Computed values

Calculations on Mg on Al's site next to interstitial Cu in α-Al2O3 (R-3c) (charge +1, spin 1/2, about C1 symmetry, nucleus: O with 3 Al at 1.87 to 2.08 Å, 1 Cu at 1.94 Å and 1 Mg at 2.08 Å, 1.94 Å from the atom with the most spin) with r2SCAN on HSE06 geometries (remark: the sign means little, as η is near 1) yield a CQ(¹⁷O) of -2.37 MHz. Calculations on the point defect Ti(Hf) in ferroelectric orthorhombic HfO₂ (charge +1, spin 1/2, about C1 symmetry, nucleus: O with 2 Hf at 2.13 to 2.26 Å, 1 Ti at 2.14 Å and 1 O at 2.29 Å, with the most spin) with r2SCAN on HSE06 geometries (remark: a lower, rearranged state exists; the electron may be partly the host's own) yield a CQ(¹⁷O) of -7.86 MHz and a Voronoi spin population of the atom of 0.536 electrons. With r2SCAN on HSE06 geometries, we obtain for the Al(Ga)-Be(Ga) complex in β-Ga₂O₃ (charge 0, spin 1/2, on the Ga site with 4 O at a mean 1.84 Å and the Ga site with 6 O at a mean 2.00 Å, about C1 symmetry, nucleus: O with 1 Be at 1.60 Å and 2 Ga at 1.83 to 1.94 Å, 2.7 Å from the atom with the most spin, the higher in isotropic coupling's size of 2 such) a CQ(¹⁷O) of 5.10 MHz and a Voronoi spin population of the atom of 0.040 electrons. Calculations on the Sc(Zr)-Ta(Zr) complex in monoclinic ZrO₂ (charge +1, spin 1/2, about C1 symmetry, nucleus: O with 3 Zr at 2.06 to 2.16 Å, 2.73 Å from the atom with the most spin) with DD-PBE0 on HSE06 geometries (remark: the sign means little, as η is near 1) yield a CQ(¹⁷O) of 0.61 MHz. Calculations on the Ta(Hf)-Y(Zr) complex in ordered Hf₀.₅Zr₀.₅O₂ (Pc, monoclinic) (polar orthorhombic phase, Hf and Zr in alternate (001) planes, charge -1, spin 1/2, about C1 symmetry, nucleus: O with 1 Hf at 2.09 Å, 2 Zr at 2.17 to 2.21 Å and 1 Ta at 2.27 Å, 2.27 Å from the atom with the most spin) with r2SCAN on HSE06 geometries yield a CQ(¹⁷O) of -0.77 MHz and a Voronoi spin population of the atom of 0.036 electrons. Calculations on the Al(Mg)-Ti(Mg) complex in MgO (Fm-3m, cubic) (charge +1, spin 1, about C2v symmetry, nucleus: O with 5 Mg at 2.08 to 2.12 Å and 1 Ti at 2.14 Å, 2.14 Å from the atom with the most spin, mean of 2 alike) with hybrid DFT (HSE06) (remark: the sign means little, as η is near 1) yield a CQ(¹⁷O) of -0.53 MHz and an EFG asymmetry parameter η of 1. Calculations on the Ca(Y)-v(O) complex in cubic Y₂O₃ (charge 0, spin 1/2, on the Y site with 6 O at a mean 2.28 Å, about C1 symmetry, nucleus: O with 4 Y at 2.23 to 2.30 Å, 2.23 Å from the atom with the most spin) with r2SCAN on HSE06 geometries yield a CQ(¹⁷O) of -0.87 MHz and a Voronoi spin population of the atom of 0.011 electrons. With r2SCAN on HSE06 geometries, we obtain for the Zr(Si)-Zr(Si) complex in alpha-quartz SiO₂ (charge +1, spin 1/2, about C1 symmetry, nucleus: O with 1 Si at 1.62 Å and 1 Zr at 1.93 Å, 2.47 Å from the atom with the most spin) a CQ(¹⁷O) of -2.31 MHz and a Voronoi spin population of the atom of 0.086 electrons. Calculations on the Y(Hf)-Hᵢ complex in zircon-type HfSiO₄ (charge -1, spin 1/2, about C1 symmetry, nucleus: O with 1 Si at 1.65 Å and 2 Hf at 2.13 to 2.20 Å, 2.11 Å from the atom with the most spin) with PBEsol on HSE06 geometries (remark: this charge is never the stable one; the sign means little, as η is near 1) yield a CQ(¹⁷O) of 2.52 MHz.